SrNiO3 (space group Pm-3m), neutral Ni vacancy, 40-atom cell
functional: PBEsol
remark: doubtful
density of states within about 0.4 eV of the Fermi energy: 0.978 states/eV per atom
spin polarisation in the vicinity of the Fermi level: -47.31 %
net spin magnetic moment per cell: 9.055 μB
highest spin magnetic moment among all atomic sites: 0.461 μB

Rh2PtIn (space group #139), zinc on the indium site (Zn_In), 1 in 8
functional: HSE06
density of states within about 0.4 eV of the Fermi energy: 0.765 states/eV per atom